Calculated properties

Calculations on an O atom (bonded to 3 In and 1 Zn; to 2 In and 1 Zn without the defect; 2.82 Å from the defect) at interstitial H (charge +1; as a hydroxyl; nearest metals In at 2.5 Å, In at 2.6 Å, Zn at 2.7 Å, In at 2.8 Å and Zn at 2.9 Å) in indium zinc oxide (amorphous, 2 In per 1 Zn) with LAK on r2SCAN geometries (remark: such values missed their lab check; a learned potential made the glass) yield a quadrupole coupling C_Q of ¹⁷O of 1.55 MHz.
Calculations on an O atom (bonded to 2 In and 2 Ga at 1.86 to 2.19 Å) in indium gallium oxide (amorphous, 1 In per 2 Ga) (quenched structure 7, no defects) with LAK on r2SCAN geometries (remark: such values missed their lab check; a learned potential made the glass) yield a quadrupole coupling C_Q of ¹⁷O of -1.42 MHz.
Calculations on an O atom (bonded to 2 Ga and 1 Zn at 1.79 to 1.96 Å) in gallium zinc oxide (amorphous, 2 Ga per 1 Zn) (quenched structure 4, no defects) with r2SCAN with semicore states (remark: such values missed their lab check; a learned potential made the glass) yield a quadrupole coupling C_Q of ¹⁷O of 5.46 MHz.
With LAK on r2SCAN geometries, we obtain for an O atom (bonded to 2 In and 1 Ga at 1.80 to 2.18 Å) in amorphous In-Ga oxide (In:Ga = 1:5) (defect-free, quenched sample 8) (remark: such values missed their lab check; a learned potential made the glass) a quadrupole coupling C_Q of ¹⁷O of 3.56 MHz.
With LAK on r2SCAN geometries, we obtain for an O atom (bonded to 2 Ga and 1 Zn; 3.44 Å from the defect) at interstitial H (charge +1; as a hydroxyl; nearest metals Ga at 2.3 Å, Zn at 2.3 Å, Ga at 2.4 Å, Ga at 2.5 Å and In at 2.8 Å) in a-InGaZnO (In:Ga:Zn = 1:4:1) (remark: such values missed their lab check; a learned potential made the glass) a quadrupole coupling C_Q of ¹⁷O of 5.88 MHz.
With LAK on r2SCAN geometries, we obtain for an O atom (bonded to 1 In and 3 Zn at 1.96 to 2.14 Å) in amorphous In-Zn oxide (In:Zn = 1:1) (defect-free, quenched sample 5) (remark: such values missed their lab check; a learned potential made the glass) a quadrupole coupling C_Q of ¹⁷O of -1.77 MHz.
Calculations on an O atom (bonded to 1 In and 3 Zn; 3.11 Å from the defect) at interstitial H (charge -1; as a hydroxyl; nearest metals Zn at 2.5 Å, Zn at 2.6 Å, Zn at 2.7 Å, Zn at 2.7 Å and Zn at 2.8 Å) in indium zinc oxide (amorphous, 1 In per 3 Zn) with LAK on r2SCAN geometries (remark: such values missed their lab check; a learned potential made the glass; it may ionize in a larger cell; metals trap two of the electrons, and in HSE06 such forms are almost never as stable as charge +1; includes a lasting rearrangement of the glass) yield a quadrupole coupling C_Q of ¹⁷O of 1.83 MHz.
With HSE06 on r2SCAN geometries, we obtain for an O atom (neighbours Zn at 1.99 Å (which has 3 O), Zn at 2.09 Å (5 O), Zn at 2.17 Å (4 O), Zn at 2.21 Å (4 O), In at 2.23 Å (6 O); 2.63 Å from the defect) at an O vacancy holding one H (charge +1; as H on metal; the missing O was bonded to 4 Zn; nearest metals Zn at 1.9 Å, Zn at 1.9 Å, Zn at 2.1 Å, Zn at 2.6 Å and Zn at 3.2 Å) in indium zinc oxide (amorphous, 1 In per 5 Zn) (remark: such values missed their lab check; a learned potential made the glass) a quadrupole coupling C_Q of ¹⁷O of 1.66 MHz and a field-gradient asymmetry η of 0.73.
With HSE06 on r2SCAN geometries, we obtain for an O atom (bonded to 4 In; 3.78 Å from the defect) at an O vacancy (charge 0; the missing O was bonded to 4 In; nearest metals In at 1.9 Å, In at 2.1 Å, In at 2.3 Å, In at 2.8 Å and In at 3.9 Å) in In2O3 with an amorphous structure (remark: such values missed their lab check; a learned potential made the glass; the structure isn't a minimum in HSE06; it may ionize in a larger cell) a quadrupole coupling C_Q of ¹⁷O of -2.12 MHz.
Calculations on an O atom (bonded to 3 In and 1 Ga; 3.95 Å from the defect) at an O vacancy holding two H (charge 0; as two H on metals; the missing O was bonded to 4 In; nearest metals In at 2.2 Å, In at 2.2 Å, In at 2.3 Å, In at 2.4 Å and Ga at 3.7 Å) in indium gallium oxide (amorphous, 2 In per 1 Ga) with LAK on r2SCAN geometries (remark: such values missed their lab check; a learned potential made the glass) yield a quadrupole coupling C_Q of ¹⁷O of -2.07 MHz.
Calculations on an O atom (bonded to 2 In and 1 Ga; 2.52 Å from the defect) at an O vacancy (charge +2; the missing O was bonded to 2 In and 2 Ga; nearest metals Ga at 2.1 Å, In at 2.3 Å, Ga at 2.4 Å, In at 2.7 Å and Ga at 3.3 Å) in amorphous In-Ga-Zn oxide (In:Ga:Zn = 2:3:1) with r2SCAN (remark: such values missed their lab check; a learned potential made the glass) yield a quadrupole coupling C_Q of ¹⁷O of 4.99 MHz and a field-gradient asymmetry η of 0.29.
With HSE06 on r2SCAN geometries, we obtain for an O atom (bonded to 2 Ga and 1 Zn; 3.45 Å from the defect) at interstitial H (charge -1; as H on metal; nearest metals Zn at 1.6 Å, In at 2.2 Å, Zn at 2.6 Å, Ga at 2.7 Å and Ga at 3.1 Å) in a-InGaZnO (In:Ga:Zn = 1:3:6) (remark: such values missed their lab check; a learned potential made the glass; usually not the lowest form at this charge; includes a lasting rearrangement of the glass) a quadrupole coupling C_Q of ¹⁷O of 4.87 MHz.
With r2SCAN, we obtain for an O atom (bonded to 1 Ga and 3 Zn; to 1 Ga and 2 Zn without the defect; 2.78 Å from the defect) at interstitial H (charge -1; as H on metal; nearest metals Ga at 1.7 Å, Zn at 1.7 Å, Ga at 2.6 Å, Zn at 2.9 Å and Zn at 3.3 Å) in gallium zinc oxide (amorphous, 1 Ga per 2 Zn) (remark: such values missed their lab check; a learned potential made the glass; usually not the lowest form at this charge) a quadrupole coupling C_Q of ¹⁷O of 3.72 MHz and a field-gradient asymmetry η of 0.86.
With r2SCAN with semicore states, we obtain for an O atom (bonded to 2 Ga and 2 Zn at 1.93 to 2.15 Å) in a-InGaZnO (In:Ga:Zn = 1:2:1) (quenched structure 7, no defects) (remark: such values missed their lab check; a learned potential made the glass) a quadrupole coupling C_Q of ¹⁷O of -4.21 MHz.
Calculations on an O atom (bonded to 1 In and 3 Zn; 3.60 Å from the defect) at an O vacancy with one H 2.6 Å away (charge -1; as H on metal; the missing O was bonded to 2 In and 1 Zn; the metals nearest to the vacant site are Zn at 1.7 Å, In at 1.7 Å, In at 1.9 Å, In at 3.2 Å and Zn at 3.7 Å) in amorphous In-Zn oxide (In:Zn = 1:2) with LAK on r2SCAN geometries (remark: such values missed their lab check; a learned potential made the glass; metals trap two of the electrons, and in HSE06 such forms are almost never as stable as charge +1) yield a quadrupole coupling C_Q of ¹⁷O of 2.15 MHz.
Calculations on an O atom (bonded to 1 In, 1 Ga and 1 Zn; 3.67 Å from the defect) at interstitial H (charge +1; as a hydroxyl; nearest metals Zn at 2.3 Å, Zn at 2.5 Å, Ga at 2.7 Å, Ga at 3.0 Å and In at 3.0 Å) in melt-quenched amorphous InGaZnO4 (quench rate 270 K/ps) with HSE06 on r2SCAN geometries (remark: such values missed their lab check; a learned potential made the glass) yield a quadrupole coupling C_Q of ¹⁷O of 5.50 MHz.
With LAK on r2SCAN geometries, we obtain for an O atom (bonded to 2 In and 2 Ga at 1.89 to 2.32 Å) in a-InGaZnO (In:Ga:Zn = 1:3:2) (quenched structure 6, no defects) (remark: such values missed their lab check; a learned potential made the glass) a quadrupole coupling C_Q of ¹⁷O of -2.87 MHz.
With r2SCAN, we obtain for an O atom (bonded to 2 In and 1 Ga; 3.55 Å from the defect) at an O vacancy (charge 0; the missing O was bonded to 3 In and 1 Ga; nearest metals In at 1.7 Å, In at 2.0 Å, In at 2.4 Å, Ga at 2.4 Å and Ga at 3.4 Å) in indium gallium oxide (amorphous, 1 In per 1 Ga) (remark: such values missed their lab check; a learned potential made the glass) a quadrupole coupling C_Q of ¹⁷O of 5.95 MHz and a field-gradient asymmetry η of 0.12.
Calculations on an O atom (bonded to 2 In and 2 Zn; 3.07 Å from the defect) at an O vacancy holding two H (charge 0; as two H on metals; the missing O was bonded to 1 In, 1 Ga and 2 Zn; nearest metals Ga at 1.8 Å, Zn at 2.1 Å, In at 2.4 Å, Zn at 2.6 Å and Ga at 3.3 Å) in a-InGaZnO (In:Ga:Zn = 1:1:4) with HSE06 on r2SCAN geometries (remark: such values missed their lab check; a learned potential made the glass; the sign means little, as η is near 1) yield a quadrupole coupling C_Q of ¹⁷O of 2.50 MHz.
With r2SCAN with semicore states, we obtain for an O atom (bonded to 2 In, 1 Ga and 1 Zn at 1.84 to 2.39 Å) in amorphous In-Ga-Zn oxide (In:Ga:Zn = 2:1:3) (defect-free, quenched sample 7) (remark: such values missed their lab check; a learned potential made the glass) a quadrupole coupling C_Q of ¹⁷O of -3.82 MHz.
Calculations on an O atom (bonded to 3 Ga; 2.64 Å from the defect) at an O vacancy (charge 0; the missing O was bonded to 3 Ga; nearest metals Ga at 1.6 Å, Ga at 1.6 Å, Ga at 2.7 Å, Ga at 3.1 Å and Ga at 3.6 Å) in amorphous Ga2O3 with r2SCAN (remark: such values missed their lab check; a learned potential made the glass) yield a quadrupole coupling C_Q of ¹⁷O of 5.83 MHz and a field-gradient asymmetry η of 0.31.
Calculations on an O atom (bonded to 1 Ga and 2 Zn at 1.84 to 1.97 Å) in a-InGaZnO (In:Ga:Zn = 3:2:1) (quenched structure 8, no defects) with r2SCAN with semicore states (remark: such values missed their lab check; a learned potential made the glass) yield a quadrupole coupling C_Q of ¹⁷O of -4.39 MHz.
Calculations on an O atom (bonded to 3 In and 1 Ga; 2.34 Å from the defect) at an O vacancy (charge +2; the missing O was bonded to 3 In and 1 Ga; nearest metals In at 2.1 Å, In at 2.2 Å, In at 2.6 Å, Ga at 2.6 Å and In at 3.6 Å) in amorphous In-Ga oxide (In:Ga = 3:1) with HSE06 on r2SCAN geometries (remark: such values missed their lab check; a learned potential made the glass) yield a quadrupole coupling C_Q of ¹⁷O of 3.71 MHz.
With r2SCAN, we obtain for an O atom (bonded to 1 Ga and 3 Zn; 2.63 Å from the defect) at an O vacancy holding one H (charge +1; as H on metal; the missing O was bonded to 1 Ga and 3 Zn; nearest metals Zn at 1.9 Å, Zn at 1.9 Å, Ga at 2.0 Å, Zn at 2.4 Å and Zn at 3.7 Å) in amorphous Ga-Zn oxide (Ga:Zn = 1:1) (remark: such values missed their lab check; a learned potential made the glass) a quadrupole coupling C_Q of ¹⁷O of -1.60 MHz and a field-gradient asymmetry η of 0.81.